O absorbed interstitially just under the Sc-terminated ScSi(010) surface, axes c < a < b, the most weakly bound atom of an adsorbed layer of 5.2 O atoms/nm² (3 per cell), with the others left on the surface, most stable site 2.15 to 4.3 Å deep; rev-vdW-DF2 (remark: metastable, as a structure with a displaced host atom lies lower); vibrational frequency of O in the fixed host (lowest of three modes): 321 cm⁻¹; vibrational frequency of O in the fixed host (middle of three modes): 346 cm⁻¹; vibrational frequency of O in the fixed host (highest of three modes): 397 cm⁻¹
TS geometry for migration of atomic oxygen into Ru(10-11), the most weakly bound atom of an adsorbed layer of 4.5 O atoms/nm² (3 per cell), with the others left on the surface, between its most stable site on the surface and that up to 2.15 Å deep; rev-vdW-DF2; vibrational frequency of O in the fixed host (lower of two modes across the path): 534 cm⁻¹; vibrational frequency of O in the fixed host (higher of two modes across the path): 695 cm⁻¹
atomic O on the Si/Ti-terminated C54-TiSi2(131) surface, axes a < b < c, the most weakly bound atom of an adsorbed layer of 5.4 O atoms/nm² (4 per cell), with the others left on the surface, most stable site; rev-vdW-DF2; vibrational frequency of O in the fixed host (lowest of three modes): 213 cm⁻¹; vibrational frequency of O in the fixed host (middle of three modes): 502 cm⁻¹; vibrational frequency of O in the fixed host (highest of three modes): 615 cm⁻¹
transition state for diffusion of O into the Si-terminated hexagonal MoSi2(10-11) surface, 1.4 O atoms/nm², between its most stable site on the surface and that up to 2.15 Å deep; rev-vdW-DF2 (remark: the saddle leads to a state with a displaced host atom); vibrational frequency of O in the fixed host (lower of two modes across the path): 250 cm⁻¹; vibrational frequency of O in the fixed host (higher of two modes across the path): 457 cm⁻¹